Within rev-vdW-DF2, the reaction PhEt* + O* → cyclo[C(CH2CH2)CHCHCHCHCH]* + OH* on Ru(10-15) (PhEt: ethylbenzene) (remark: not checked against measurements) is found to have a ΔE of reaction with adsorbates at infinite separation of 0.04 eV.

the reaction MoOI2* → MoOI* + I* on Mo(321) was studied in optB88-vdW//rev-vdW-DF2 (remark: this method puts whole depositions too far uphill; a bond is so stretched that an adsorbate may be little more than its pieces), where its ΔE of reaction with adsorbates at infinite separation equals -0.30 eV.

The etch step (*O)3Si(CH3) + HF(g) → (*O)2SiF(CH3) + *OH (HF breaking the Si-O back bond) on non-crystalline SiO₂ carrying 4.1 Si-CH₃ moieties per nm² (initial d(Si-O) = 1.62, 1.64, 1.67 Å and d(Si-C) = 1.85 Å at the reacting Si, 1.62 Å bond broken, cell area 1.45 nm²) was studied in RPBE//r²SCAN+rVV10 (remark: not checked against measurements; may include the release of crowding strain; one patch of a glass that a learned potential made; one site of one small amorphous model), where its reaction energy from separated reactants to product equals -0.03 eV.